The (0001) surface of alpha-quartz SiO2 (P3221) (9.1 Å film) was studied in DFT-r2SCAN, where its electron affinity χ equals 4.29 eV. Experimentally, SiO2 (amorphous) has an electron affinity of 0.9 eV (298 K).
Se_As in Cu4SrAs2 (R-3m, #166) (substitution level 1/8) was studied in DFT-PBE, where its DOS within ~0.4 eV of E_F equals 0.221 states/eV per atom.
A 2D form of In3Al3Se4S2 was studied in DFT-PBE, where its calculated energy gap equals 2.06 eV.
NiRuSi2 (P2_1, #4) was studied in DFT-PBE, where its G_H equals 95.44 GPa, its Hill-averaged Young's modulus equals 248.7 GPa, its Poisson's ratio (Voigt–Reuss–Hill average) equals 0.303, its longitudinal acoustic velocity (polycrystalline average) equals 6.807 km/s, its transverse sound velocity v_t of the polycrystalline aggregate equals 3.620 km/s and its Θ_D (elastic) equals 521.6 K.
Within DFT-PBE, Al10MoTi (P312, #149) is found to have an a of 4.945 Å and a c lattice constant of 9.000 Å.
ordered InSb0.75As0.25 (P-43m, #215) was studied in CHGNet 0.3.0 (machine-learned potential), where its cell volume per atom equals 34.6 A^3/atom.
The (10-10) surface of InAl2 (P-3m1) (13.3 Å film) was studied in DFT-PBE, where its DOS within ~0.2 eV of E_F equals 0.446 states/eV per atom.
The (0 0 1) face of YbSi (Cmcm, #63) (5.8 Å thick) was studied in DFT-PBEsol (remark: doubtful: two programs disagree under PBEsol), where its DOS within ~0.2 eV of E_F equals 1.006 states/eV per atom.
Within TPSS, Hf3Si2 (P4/mbm, #127) is found to have a DOS within ~0.4 eV of E_F of 0.660 states/eV per atom.
Within DFT (LDA), Pd3LiPt6 (Pm, #6) is found to have a calculated energy gap of 0.00 eV.
Within DFT-PBE, the (111) surface of Cs2SnI6 (Fm-3m) (20.9 Å film) is found to have a calculated energy gap of 0.40 eV.
A (0001)-oriented film of TaSi2 (ca. 9 Å thick, outermost silicon exchanged for tin) was studied in DFT-PBEsol, where its ⟨d_NN⟩ equals 2.599 Å, its distance between the outermost atomic planes equals 7.687 Å and its d_NN between a substituted site and the rest of the film equals 2.835 Å.
A 2D form of Pt2Zr2SeS7 was studied in WC (remark: doubtful), where its electron affinity χ equals 5.25 eV.
Neutral V_Ga in CuAu-ordered Ga0.5Al0.5N (32-site supercell) was studied in optB88-vdW, where its total magnetic moment per cell equals 3 μ_B and its max. atomic spin moment m_s equals 0.620 μ_B.
Within r2SCAN+rVV10, neutral V_Zr (site 1 of 2) in SnZr3Ba4O12 (P4/mmm, #123) (40-site supercell) is found to have a total magnetic moment per cell of 4 μ_B and a max. atomic spin moment m_s of 0.510 μ_B.
Within DFT-PBE, neutral Cu_i in Ga4P3N (P-43m, #215) (32-atom supercell, referenced to the pure elements) is found to have a ΔE_f of 1.24 eV.
Within DFT-r2SCAN, the (1 1 1) face of Cu3Au-type Pb3Na (14.0 Å thick) is found to have a specific surface energy of 0.34 J/m2.
Within HSE06@PBE, SnHfSi2O8 (Cmm2, #35) is found to have a calculated max. energy gap near E_F of 4.287 eV and a calculated energy gap between occupied and unoccupied states of 4.287 eV.
ZnMnS2 (P3m1, #156) was studied in DFT-HSE06 (remark: not the ground state), where its total magnetic moment per atom equals 1.25 μB/atom.
The (11-20) face of FeNaO2 (R-3m, #166) (7.1 Å thick) was studied in DFT (LDA) (remark: doubtful), where its ⟨d_NN⟩ equals 1.956 Å and its closest atom–atom distance equals 1.821 Å.
Within DFT-PBEsol, the (1 1 1) face of antifluorite Mg2Ge (Fm-3m, #225) (14.7 Å thick) is found to have an electron affinity χ of 2.94 eV.
Co_Cr in CrWSi4 (C2/m, #12) (substitution level 1/6) was studied in DFT-PBEsol, where its a equals 8.264 Å, its b lattice parameter equals 3.160 Å, its c lattice constant equals 6.225 Å, its average of the 10 shortest interatomic distances from the doping site equals 2.535 Å and its atomic volume change ΔΩ/Ω_0 equals 0.004 %.
Within DFT-PBE, Sb_Si (site 2 of 2) in ordered Ge0.25Si0.75O2 (P-4, #81) (substitution level 1/6) (remark: doubtful: it includes the strain energy of another functional's geometry) is found to have a substitutional energy of 6.40 eV.
Within DFT-PBEsol, a neutral W vacancy (site 1 of 2) in WMoN2 (P3m1) (32-atom cell) is found to have a DOS within ~0.4 eV of E_F of 0.355 states/eV per atom.